Simulation summary

HSE06 predicts that ordered Ti0.5Zr0.5Zn (P4/mmm) has a lowest optical phonon at the zone centre (negative if imaginary) of 153.0 cm⁻¹.
HSE06 predicts that CaZrP2O8 (C2/m) has a computed smallest direct gap of 5.509 eV.